Simulation summary

DFT (PBEsol) predicts that rock-salt MgO with 2 Zr for Mg and 4 Li for Mg in 16 formula units (lowest arrangement found, stress-free, space group C2/m) (remark: not checked against measurements) has a lowest non-acoustic phonon frequency at the gamma point (32-atom cell, LO-TO splitting omitted) of 152 cm^-1 and a highest zone-centre optical phonon frequency in the 32-atom cell without LO-TO splitting of 700 cm^-1.

r²SCAN-D4/SMD//B3LYP-D4 gives the reaction of the F⁻ anion with SiF₃–OSi(OH)₃ (model compound for SiO₂) that cleaves the Si–O linkage in water (associative pathway, 2 additional explicit waters, etchant concentration 1 mol/L) (remark: this method missed its lab check; the change with temperature is unreliable) a log₁₀(k_TST/s⁻¹) per bond (80 °C, [etchant] = 1 M) of 6.9.